Calculated properties

Compound & Space group & Method & Result \\
\hline
Na2Li2Cl3Br & P4/mmm & LDA (VWN) & directional harmonic mean hole mass ⟨1/mh*⟩⁻¹ 1.161 mₑ \\
RbMgRhCl6 & P312 & GW (G₀W₀@HSE06) & theoretical Eg (direct) 5.088 eV \\